First-principles data

free-standing ZrO2 slab (parent phase: monoclinic P21/c, orientation: (001), cation layers: 6), 2×1, no adsorbates, 2 Sm_Zr + 1 V_O / 54 Å², dopants in the outermost cation layer by r²SCAN+rVV10 (remark: not checked against measurements) => mean effective coordination number of Sm 4.8, mean bond length of Sm 2.280 Å, mean Bader charge of Sm 2.10 e, shortest distance from Sm to Sm 4.14 Å, shortest distance from Sm to O vacancy 2.36 Å, mean change in the bond vectors far from the dopants 0.05 Å